Calculated properties

When EuSrHfZrO6 (F-43m) (at a pressure of 6 GPa) is calculated with r2SCAN meta-GGA, the volume is 14 Å³ per atom.
We ran HSE06 hybrid DFT on ordered PbHf0.5Ti0.5O3 (P4mm) and found that its calculated band gap is 3.0 eV.
When RuO2 (P42/mnm) (+2.4% biaxial strain in the (001) plane) is calculated with r2SCAN meta-GGA, the lattice constant a is 4.590 Å, the lattice constant c is 3.058 Å, the density is 6.860 g/cm³, the mean distance to the nearest neighbour is 1.968 Å, the shortest distance from O to its first shell of neighbours is 1.968 Å and the longest distance from O to its first shell of neighbours is 1.993 Å. Measurements on unstrained RuO2 (tetragonal, P42/mnm) find a = 4.51, c = 3.11 Å and a density of 7.05 g/cm³ (298 K).
When a sheet of NiPO3 (on the lattice of TiPO3) is calculated with GGA-PBEsol, the largest spin moment on one atom is 1.550 μB.
We ran MACE-MPA-0 (machine-learned potential) on NaBi3 (Pm-3m) and found that its lowest optical phonon at the zone centre (negative if imaginary) is 21.64 cm⁻¹.
When ordered Cd0.5Hg0.5S0.75Se0.25 (Pmm2) is calculated with PET-MAD-S 1.6+D3(BJ) (machine-learned potential) (remark: without LO-TO splitting), the highest zone-center phonon is 274 cm⁻¹.
When Pb2CaI6 (P3m1) is calculated with r2SCAN+D3(BJ), the hole mass (harmonic mean over directions) is 0.937 m_e.
When Ta2MoVC4 (C2/m) (ε_biax = +2% in the (001) plane) is calculated with GGA-PBEsol, the volume is 11 Å³ per atom.